DFT results

Task: estimate the PBEsol result for Cu2Sb-type MnAlGe (space group P4/nmm) (-1% uniaxial strain along [001]).
Answer: average Poisson strain 0.265 %

Q: What does HSE06@PBE give for monoclinic BeGa₂O₄ (space group #11) (ε_biax = +2.4% in the (001) plane)?
A: The calculated band-gap energy is 4.2 eV.

Task: estimate the rSCAN result for orthorhombic IrPdGe₂ (space group #26).
Answer: DOS within ~0.2 eV of EF 0.169 states/eV per atom

Task: estimate the GFN1-xTB (tight binding) result for trigonal ordered Ge₀.₁₂₅Si₀.₈₇₅C (space group #156) (under uniaxial strain of +1% in the [0001] direction).
Answer: average electron effective mass 0.60 mₑ

Q: What does PBE+D3(BJ) give for trigonal ZrTe₂ (zirconium(IV) telluride) (space group #164)?
A: The cell volume per atom is 28 Å³/atom.

Q: What does PBE give for monoclinic NaPS₃ (space group #12)?
A: The formation energy is -0.6 eV/atom.

Q: What does HSE06@PBE give for MgZnI4 (space group P2/m)?
A: The calculated lowest direct bandgap is 3.260 eV.

Q: What does PBEsol give for α-tungstia (space group #129) ([110] axis strained by +3%, remaining dimensions unchanged)?
A: The calculated lowest direct bandgap is 0.495 eV.
Experiment gives unstrained WO3 (P21/c) a smallest direct gap of 3.5 eV (direct optical gap, photoelectrochemical).

Task: estimate the PET-OMAD-S (machine-learned potential) result for trigonal CaPb₂AsBi (space group #156).
Answer: B0 37 GPa

Task: estimate the PBE result for trigonal ordered Mg₀.₂₅Zn₀.₇₅S (space group #156) (ε_biax = -1.5% in the (0001) plane).
Answer: strain-induced change in total energy 4.095 meV atom⁻¹ and average of the two in-plane principal stresses (tension taken as positive) -1.937 GPa

Task: estimate the MACE-MPA-0 (machine-learned potential) result for hexagonal ordered InGa₀.₅Al₀.₅O₃ (space group #187) (ε_biax = +0.5% in the (0001) plane).
Answer: cell volume per atom 12 Å³/atom

Task: estimate the PET-OMat-S (machine-learned potential) result for PdAuBi8 (space group C222) (-2.25% uniaxial strain along [010], other dimensions held).
Answer: strain-induced change in total energy 3.769 meV atom⁻¹ and uniaxial normal stress (compression negative) -1.946 GPa